MoSi2-type PdZr2 / DFT-r2SCAN / 11 component of the elastic stiffness tensor in Voigt notation 210 GPa / 12 component of the elastic stiffness tensor in Voigt notation 86.0 GPa / 13 component of the elastic stiffness tensor in Voigt notation 107 GPa / 33 component of the elastic stiffness tensor in Voigt notation 155 GPa / 44 component of the elastic stiffness tensor in Voigt notation 62.8 GPa / 66 component of the elastic stiffness tensor in Voigt notation 44.8 GPa
triclinic C9H16N2O3 (space group #2) / r²SCAN+rVV10 / NN H–O separation 1.01 Å / NN C–H separation 1.09 Å / NN C–O separation 1.25 Å / NN C–N separation 1.34 Å / minimum C–C interatomic distance 1.37 Å
triclinic O7Sr2V2 / DFT-r2SCAN / average net Bader charge per Sr atom 1.69 e / average net Bader charge per V atom 2.23 e / average net Bader charge per O atom -1.12 e
SrRh6Bi4 (space group P-6m2) / DFT-r2SCAN / ε2^inter(0.5 eV) 42 / ε2^inter(0.75 eV) 31 / ε2^inter(1 eV) 33 / ε2^inter(1.25 eV) 30 / ε2^inter(1.5 eV) 26 / ε2^inter(2 eV) 23
tetragonal CrRuV (space group #129) / DFT-r2SCAN (remark: With all its spins parallel, the crystal lies 65 meV per spin above this order in r2SCAN, which is far less than in the model. So its spins don't follow the model, and none of these values can be relied on) / Néel temperature 1300 K / molecular-field ordering temperature 2500 K / Weiss constant θ -3670 K / energy width of the spin-wave spectrum 1110 meV / max. magnon speed 220 km/s / smallest spin wave velocity 90 km/s
orthorhombic ordered InSe0.25S0.75 (space group #31) / r²SCAN+rVV10 (remark: elastically unstable) / 11 component of the elastic stiffness tensor in Voigt notation 54.1 GPa / 12 component of the elastic stiffness tensor in Voigt notation 7.5 GPa / 13 component of the elastic stiffness tensor in Voigt notation 4.9 GPa / 22 component of the elastic stiffness tensor in Voigt notation 24.2 GPa / 23 component of the elastic stiffness tensor in Voigt notation 3.7 GPa / 33 component of the elastic stiffness tensor in Voigt notation 36.6 GPa
cubic AlFePtTi (space group #216) / DFT-r2SCAN / rigidity modulus 83.8 GPa / Young's modulus E 217 GPa / Poisson's ratio (μ) 0.30 / volumetric mass density 9.73 g/cm³ / bulk modulus B 179 GPa / A^U 0.50
rhombohedral F6MgNa2Pb (space group #146) / r²SCAN shifted to the HSE06 gap + SOC / refractive index in the long-wavelength limit 1.54 / clamped-ion dielectric permittivity ε(∞) 2.37 / index of refraction at 589 nm 1.56 / long-wavelength Δn 0.006 / birefringence value (Δn) at λ = 589 nm 0.005 / Abbe number Vd 38
AgBi3Te5 (space group C2/m) / r²SCAN+rVV10 shifted to the HSE06 gap / theoretical absorption edge offset above Eg 0.29 eV / absorption threshold for vertical transitions at α = 10 μm⁻¹ 1.34 eV / direct absorption coefficient at 589 nm 94 per μm / ideal solar cell efficiency η (thickness L = 0.5 μm, direct absorption) 16.2 %
cubic CoHf2Mo (space group #225) / DFT-r2SCAN / NN Hf–Co separation 2.80 Å / NN Hf–Mo separation 2.80 Å
cubic I8Na6Sr (space group #225) / r²SCAN+rVV10 shifted to the HSE06 gap / absorption threshold for vertical transitions at α = 10 μm⁻¹ 5.56 eV / direct absorption coefficient at 589 nm 0.00 per μm / ideal solar cell efficiency η (thickness L = 0.5 μm, direct absorption) 0.0 %
trigonal ordered Ta0.5Nb1.5GaB (space group #156) / DFT-r2SCAN / position of the reflectivity dip 520 nm / reflectivity at the dip wavelength 45 %